Calculated properties

[one-shot HSE06 on r²SCAN+rVV10 orbitals and geometries] isolated GaN(110) slab of 10 cation planes built from the B1 (Fm-3m) phase, 2×2 cell, with 3 H2O taken up on each face per 50 Å² cell (remark: not checked against measurements; the film's outer layers changed phase; sensitive to the arrangement of H; the k-mesh can miss a band edge): E_vac − E_VBM averaged over both surfaces = 4.39 eV, mean electron affinity of the two faces = 1.67 eV, calculated E_gap (counting any surface states) = 2.72 eV
[r²SCAN+rVV10] a 4-atom Zn cluster on Rh(111), lowest form found, unreacted with the surface (remark: this method missed its lab check; a larger cell may hold a lower, longer shape; the slab's magnetism may be an artefact): Eb/n relative to isolated adatoms (positive = attractive) = 0.12 eV, detachment energy of one atom to an isolated adatom = 0.15 eV, energy per atom above the bulk-metal reference = -0.54 eV, mean adsorption energy per atom relative to free atoms (positive = exothermic) = 2.22 eV, ΔE of fission into supported clusters of size 2 and 2 = 0.30 eV
[DFT (PBEsol)] hydroxylated monoclinic HfO2(-111), with 2.3 terminal OH and 2.3 bridging OH per nm², band of the Hf-N stretch of NH bonded to C and Hf (mixed with the skeletal bend at CH bonded to two C; bend of NH bonded to C and Hf; the higher in wavenumber of 2 such; one mode per cell) at the reacting site after the step OH* + aniline → NHPh* + H2O, 1.3 nm² cell (remark: such values missed their lab check in r2SCAN+rVV10; the product may have lower forms): harmonic wavenumber = 584 cm-1
[binary-encounter-Bethe (BEB) theory on G0W0 levels//ωB97X-D3(BJ)] gaseous HfCl3(OSiH3), name: trichloro(siloxo)hafnium (remark: not checked against measurements): total electron-impact ionization cross section at 100 eV = 18.8 Å², total electron-impact ionization cross section at 200 eV = 14.6 Å², total electron-impact ionization cross section at 500 eV = 8.48 Å², total electron-impact ionization cross section at 1000 eV = 5.11 Å²